{"compound": "In2Hf3P2(0001) surface", "space_group": "R-3m, rhombohedral", "method": "r2SCAN", "surface energy per unit area [J/m²]": 0.67}
{"compound": "Ta2HfN(0 0 1) surface", "space_group": "P4/nmm, tetragonal", "method": "r2SCAN", "surface energy per unit area [J/m²]": 2.01}